{"formula": "Ga6AgBr6Cl5", "sg": "P1", "xc": "r²SCAN+rVV10", "average volume per atom [Å³/atom]": 27.8}
{"formula": "Ni8Ge8Te7SeO48", "sg": "P312", "xc": "r²SCAN+U", "average volume per atom [Å³/atom]": 10.5}
{"formula": "TiHf2O6", "sg": "P21/c", "xc": "DFT-r2SCAN", "average volume per atom [Å³/atom]": 11.1}
{"formula": "Co3WN4", "sg": "Pmn21", "xc": "DFT-r2SCAN", "average volume per atom [Å³/atom]": 11.5}
{"formula": "GaZnCuSrS4", "sg": "Cc", "xc": "DFT-r2SCAN", "average volume per atom [Å³/atom]": 21.3}
{"formula": "CsK7Si8", "sg": "P23", "xc": "r²SCAN+rVV10", "average volume per atom [Å³/atom]": 31.6}
{"formula": "Al2InN3", "sg": "P42/mnm", "xc": "DFT-r2SCAN", "average volume per atom [Å³/atom]": 12.4}
{"formula": "CoNi3Pt2", "sg": "Pm", "xc": "DFT-r2SCAN", "average volume per atom [Å³/atom]": 12.5}